First-principles data

DFT-r2SCAN gives Au1 Ce1 In1 (F-43m) a formation energy of -0.7 eV per atom.

DFT-r2SCAN gives Fe2 Ga1 Mn1 (P4/mmm) a formation energy of -0.1 eV per atom.

DFT-r2SCAN gives Ni2 Sn1 Tb1 (Fm-3m) a formation energy of -0.4 eV per atom.

r2SCAN+D3 gives Y(NH2)3 (P63) a formation energy of -0.7 eV per atom.

optB86b-vdW gives LaPdP (P63/mmc) a formation energy of -1.3 eV per atom.

DFT-r2SCAN gives Ag1 Ba2 F7 (C2/m) a formation energy of -3.0 eV per atom.

DFT-r2SCAN gives H4 Li4 Pd1 (Cmcm) a formation energy of -0.4 eV per atom.

DFT-r2SCAN predicts that CsNa2HSe2 (I4mm) has a formation energy of -1.0 eV per atom.

DFT-r2SCAN predicts that Al1 Cu3 Li2 (P-62m) has a formation energy of 0.0 eV per atom.

DFT-r2SCAN predicts that CaZrN2 (I41/amd) has a formation energy of -1.7 eV per atom.

DFT-r2SCAN gives CsTlF3 (R-3) a formation energy of -2.4 eV per atom.

DFT-r2SCAN gives Re1 Ti3 W1 (R3m) a formation energy of -0.2 eV per atom.